TaS2, sheet by LDA (VWN) => DOS within ~0.2 eV of E_F 0.506 states/eV per atom